Calculated properties

We ran r2SCAN on HSE06 geometries on a sulfur substitutional on phosphorus paired with a missing gallium atom in zinc-blende gallium phosphide (charge 0, spin 1, about C3v symmetry, nucleus: P with 4 Ga at 2.36 to 2.37 Å, 3.91 Å from the atom with the most spin, mean of 3 alike) (remark: the isotropic part lacks core polarization) and found that its isotropic ³¹P hyperfine coupling a is 13.6 MHz and its axial ³¹P hyperfine coupling b (A∥ = a + 2b) is 6.60 MHz.